Computed values

cadmium chloride, isolated sheet, in-plane uniaxial ε = +3%, ⊥ shortest lattice translation, other dimensions kept constant by GGA-PBEsol → electron affinity 4.00 eV
germanium selenide, isolated sheet, biaxial in-plane strain ε = +0.8% by GGA-PBE → electron affinity 3.63 eV
GeBi2Te4, sheet, -0.5% uniaxial strain in its plane, at right angles to a shortest lattice vector by GGA-PBE (remark: doubtful) → electron affinity 4.28 eV
Sn3Se4S2, sheet, -1% uniaxial strain in its plane, at right angles to a shortest lattice vector by GGA-PBE → electron affinity 5.25 eV
Ga3Te2Se, isolated sheet, biaxial in-plane strain ε = +4.5% by PBE0@PBE (remark: doubtful) → electron affinity 3.77 eV
As, sheet by vdW-DF-cx → electron affinity 3.83 eV
Al2TeSe, sheet by GGA-PBE (remark: doubtful) → electron affinity 3.62 eV
ordered W0.5Mo0.5O3, isolated sheet, biaxial in-plane strain ε = -1% by r²SCAN (remark: doubtful) → electron affinity 7.68 eV